Simulation summary

Calculations on electrons in ScTiSbO6 (space group P-31c) with HSE06+SOC yield a Seebeck coefficient (1e+18 cm⁻³ doping, 900 K) of -818 uV/K, a Seebeck coefficient (1e+19 cm⁻³ doping, 900 K) of -619 uV/K, a Seebeck coefficient (1e+20 cm⁻³ doping, 900 K) of -421 uV/K and a Seebeck coefficient (1e+21 cm⁻³ doping, 900 K) of -225 uV/K. With HSE06+SOC, we obtain for electron carriers in monoclinic Sn2Cd2SbAs3 (space group C2, monoclinic) a Seebeck coefficient (1e+18 cm⁻³ doping, 900 K) of -100 uV/K and a Seebeck coefficient (1e+19 cm⁻³ doping, 900 K) of -99 uV/K. Calculations on p-type carriers in orthorhombic aluminum thiophosphate (AlPS4) (space group P222, orthorhombic) with HSE06+SOC yield a Seebeck coefficient (1e+18 cm⁻³ doping, 900 K) of 708 uV/K, a Seebeck coefficient (1e+19 cm⁻³ doping, 900 K) of 510 uV/K, a Seebeck coefficient (1e+20 cm⁻³ doping, 900 K) of 313 uV/K and a Seebeck coefficient (1e+21 cm⁻³ doping, 900 K) of 129 uV/K. With r²SCAN+SOC, we obtain for electron carriers in triclinic LiHC2O2 (space group P-1, triclinic) a Seebeck coefficient (1e+18 cm⁻³ doping, 900 K) of -815 uV/K, a Seebeck coefficient (1e+19 cm⁻³ doping, 900 K) of -616 uV/K, a Seebeck coefficient (1e+20 cm⁻³ doping, 900 K) of -418 uV/K and a Seebeck coefficient (1e+21 cm⁻³ doping, 900 K) of -218 uV/K. With HSE06+SOC, we obtain for p-type carriers in tetragonal InAuTe2 (space group I-42m, tetragonal) a Seebeck coefficient (1e+18 cm⁻³ doping, 900 K) of 719 uV/K, a Seebeck coefficient (1e+19 cm⁻³ doping, 900 K) of 521 uV/K, a Seebeck coefficient (1e+20 cm⁻³ doping, 900 K) of 324 uV/K and a Seebeck coefficient (1e+21 cm⁻³ doping, 900 K) of 141 uV/K. Calculations on p-type carriers in chalcopyrite silver gallium telluride with r²SCAN+SOC (remark: The undoped crystal's own electrons and holes change the coefficient by 10 μV/K or more up to 10¹⁸ per cm³ at 900 K, and the second set's often at heavier doping and lower temperature too. Those values hang on the gap, and on giving electrons and holes the same relaxation time. r2SCAN usually makes a gap too narrow. HSE06 gives these bands a gap of 1.05 eV) yield a Seebeck coefficient (1e+18 cm⁻³ doping, 900 K) of 329 uV/K, a Seebeck coefficient (1e+19 cm⁻³ doping, 900 K) of 397 uV/K, a Seebeck coefficient (1e+20 cm⁻³ doping, 900 K) of 221 uV/K and a Seebeck coefficient (1e+21 cm⁻³ doping, 900 K) of 88 uV/K. With HSE06+SOC, we obtain for electrons in Rb2Al2Sb2O7 (space group P-3m1) a Seebeck coefficient (1e+18 cm⁻³ doping, 900 K) of -666 uV/K, a Seebeck coefficient (1e+19 cm⁻³ doping, 900 K) of -468 uV/K, a Seebeck coefficient (1e+20 cm⁻³ doping, 900 K) of -273 uV/K and a Seebeck coefficient (1e+21 cm⁻³ doping, 900 K) of -101 uV/K. Calculations on holes in LiMgN (space group Pnma) with r²SCAN+SOC yield a Seebeck coefficient (1e+18 cm⁻³ doping, 900 K) of 853 uV/K, a Seebeck coefficient (1e+19 cm⁻³ doping, 900 K) of 655 uV/K, a Seebeck coefficient (1e+20 cm⁻³ doping, 900 K) of 457 uV/K and a Seebeck coefficient (1e+21 cm⁻³ doping, 900 K) of 264 uV/K. Calculations on holes in CaCuAs (space group P63/mmc) with HSE06+SOC yield a Seebeck coefficient (1e+18 cm⁻³ doping, 900 K) of 158 uV/K, a Seebeck coefficient (1e+19 cm⁻³ doping, 900 K) of 246 uV/K and a Seebeck coefficient (1e+20 cm⁻³ doping, 900 K) of 146 uV/K. With r²SCAN+SOC, we obtain for electrons in Pd5InAs (space group P4/mmm) (remark: The undoped crystal's own electrons and holes change the coefficient by 10 μV/K or more up to 10²¹ per cm³ at 300 K, up to 10²¹ at 600 K and up to 10²¹ at 900 K, and the second set's often at heavier doping and lower temperature too. Those values hang on the overlap, and on giving electrons and holes the same relaxation time. r2SCAN can close a real gap) a Seebeck coefficient (1e+18 cm⁻³ doping, 900 K) of 0 uV/K, a Seebeck coefficient (1e+19 cm⁻³ doping, 900 K) of 0 uV/K, a Seebeck coefficient (1e+20 cm⁻³ doping, 900 K) of -1 uV/K and a Seebeck coefficient (1e+21 cm⁻³ doping, 900 K) of -11 uV/K. Calculations on electrons in Ag2AlBSe4 (space group I-4) with HSE06+SOC yield a Seebeck coefficient (1e+18 cm⁻³ doping, 900 K) of -410 uV/K, a Seebeck coefficient (1e+19 cm⁻³ doping, 900 K) of -220 uV/K and a Seebeck coefficient (1e+20 cm⁻³ doping, 900 K) of -81 uV/K. With HSE06+SOC, we obtain for electron carriers in hexagonal Ba3SbBO3 (space group P63/mmc, hexagonal) a Seebeck coefficient (1e+18 cm⁻³ doping, 900 K) of -775 uV/K, a Seebeck coefficient (1e+19 cm⁻³ doping, 900 K) of -576 uV/K, a Seebeck coefficient (1e+20 cm⁻³ doping, 900 K) of -379 uV/K and a Seebeck coefficient (1e+21 cm⁻³ doping, 900 K) of -186 uV/K. Calculations on electrons in KAsOF4 (space group P21/c) with r²SCAN+SOC yield a Seebeck coefficient (1e+18 cm⁻³ doping, 900 K) of -611 uV/K, a Seebeck coefficient (1e+19 cm⁻³ doping, 900 K) of -414 uV/K, a Seebeck coefficient (1e+20 cm⁻³ doping, 900 K) of -221 uV/K and a Seebeck coefficient (1e+21 cm⁻³ doping, 900 K) of -66 uV/K. Calculations on electron carriers in orthorhombic ZnMg2O3 (space group Cmc21, orthorhombic) with HSE06+SOC yield a Seebeck coefficient (1e+18 cm⁻³ doping, 900 K) of -500 uV/K, a Seebeck coefficient (1e+19 cm⁻³ doping, 900 K) of -304 uV/K and a Seebeck coefficient (1e+20 cm⁻³ doping, 900 K) of -130 uV/K. Calculations on electron carriers in α-ruthenium tetraphosphide (space group P21/c, monoclinic) with HSE06+SOC yield a Seebeck coefficient (1e+18 cm⁻³ doping, 900 K) of -768 uV/K, a Seebeck coefficient (1e+19 cm⁻³ doping, 900 K) of -573 uV/K, a Seebeck coefficient (1e+20 cm⁻³ doping, 900 K) of -376 uV/K and a Seebeck coefficient (1e+21 cm⁻³ doping, 900 K) of -184 uV/K. Calculations on p-type carriers in cubic zirconium(IV) nitride (Zr3N4) (space group Fd-3m, cubic) with r²SCAN+SOC (remark: The undoped crystal's own electrons and holes change the coefficient by 10 μV/K or more up to 10¹⁸ per cm³ at 900 K, and the second set's often at heavier doping and lower temperature too. Those values hang on the gap, and on giving electrons and holes the same relaxation time. r2SCAN usually makes a gap too narrow. HSE06 gives these bands a gap of 1.59 eV) yield a Seebeck coefficient (1e+18 cm⁻³ doping, 900 K) of 395 uV/K, a Seebeck coefficient (1e+19 cm⁻³ doping, 900 K) of 570 uV/K, a Seebeck coefficient (1e+20 cm⁻³ doping, 900 K) of 380 uV/K and a Seebeck coefficient (1e+21 cm⁻³ doping, 900 K) of 192 uV/K.